Computed values

formula & space group & system & theory & remark & surface energy γ [J/m²] & measured \\
\hline
ZrSiTe(100) & P4/nmm, no. 129 & 5.5 Å film & PBEsol & - & 1.6 & - \\
In$_2$MoO$_6$(001) & P4$_2$/mnm, no. 136 & 19.3 Å film & PBEsol & doubtful: it includes the strain energy of another functional's geometry & 1.2 & - \\
scheelite-type HfGeO$_4$(001) & - & 10.6 Å film & SevenNet-l3i5+D3(BJ) (machine-learned potential) & - & 1.3 & - \\
beta-quartz-type BeF$_2$(10$\bar{1}$1) & - & 6.6 Å film & PBE & doubtful: it includes the strain energy of another functional's geometry & 0.6 & - \\
bcc K(110) & - & 3.7 Å film & vdW-DF2 & - & 0.2 & K (bcc, Im-3m): mean surface energy 0.149 J/m² \\
Sc$_5$AlN$_6$(100) & C2/m, no. 12 & 13.4 Å film & PW91 & doubtful: it includes the strain energy of another functional's geometry & 1.1 & - \\
rhombohedral BaSnF6 (barium hexafluorostannate) & R-3 & (11-20) surface plane, film thickness 11.4 Å & PBE & - & 0.2 & - \\
BaPd$_2$SbBi(010) & Pmm2, no. 25 & 12.2 Å film & PBE & - & 0.6 & - \\
rock salt ZrC(001) & - & 14.0 Å film & PBE & doubtful: it includes the strain energy of another functional's geometry & 1.6 & ZrC (Fm-3m): mean surface energy 0.9 J/m² \\
wurtzite GaAs & P63mc & (11-20) surface, 4.0 Å film & vdW-DF-C09 & doubtful: it includes the strain energy of another functional's geometry & 0.6 & GaAs (zinc-blende, F-43m): surface energy 0.86 J/m² ((110) face) \\
CdZnO$_2$(11$\bar{2}$0) & P3m1, no. 156 & 3.4 Å film & PBEsol & doubtful: it includes the strain energy of another functional's geometry & 0.8 & - \\
Al$_3$Sn(100) & I4/mmm, no. 139 & 8.5 Å film & r²SCAN & doubtful: it includes the strain energy of another functional's geometry & 0.6 & - \\
NiSi2 & Fm-3m & (111) surface, 12.4 Å film & LDA & doubtful: it includes the strain energy of another functional's geometry & 1.3 & - \\
InI(001) & Cmcm, no. 63 & 7.0 Å film & PBE & - & 0.1 & - \\
TiO$_2$(10$\bar{1}$1) & P3$_1$21, no. 152 & 3.9 Å film & r²SCAN & - & 0.6 & TiO2 (rutile, P42/mnm): mean surface energy 2.2 J/m² (surface enthalpy) \\
B2 TiRu & Pm-3m & (110) surface, 8.7 Å film & PBE & - & 2.5 & - \\
Cd$_2$SeTe(11$\bar{2}$0) & P3m1, no. 156 & 11.3 Å film & PBE & - & 0.2 & - \\
B$_2$Te$_5$(100) & I4/m, no. 87 & 7.6 Å film & PET-OMAD-S+D3(BJ) (machine-learned potential) & - & 0.6 & - \\
KLaHf$_2$O$_6$(100) & I$\bar{4}$2m, no. 121 & 5.7 Å film & SevenNet-l3i5 (machine-learned potential) & - & 0.9 & - \\
rock salt InP(001) & - & 16.4 Å film & LDA (VWN) & doubtful: it includes the strain energy of another functional's geometry & 0.6 & InP (F-43m): surface energy 0.86 J/m² (single crystal, (110) face, indentation bend fracture) \\
IrPtGe$_2$(100) & Pmn2$_1$, no. 31 & 5.5 Å film & SCAN & doubtful: it includes the strain energy of another functional's geometry & 1.7 & - \\
BVS4 & I-4 & (100) surface, 10.1 Å film & PBE & doubtful: it includes the strain energy of another functional's geometry & 0.2 & - \\
HfTiSi$_2$(010) & P2$_1$/m, no. 11 & 5.6 Å film & PET-OMat-S (machine-learned potential) & - & 1.8 & - \\
InGa$_2$As$_3$(100) & Imm2, no. 44 & 10.2 Å film & PET-MAD-S 1.6 (machine-learned potential) & - & 0.6 & - \\